{"compound": "Al₄LuNb₂", "space_group": "I4/mmm, tetragonal", "system": "(001)-plane biaxial strain: +3%", "method": "r2SCAN+SOC", "atomic volume [A^3/atom]": 18.8}
{"compound": "S₃SeSnW", "space_group": "C2/m, monoclinic", "method": "SG4", "remark": "doubtful: it includes the strain energy of another functional's geometry", "ΔHf [eV/atom]": -0.29}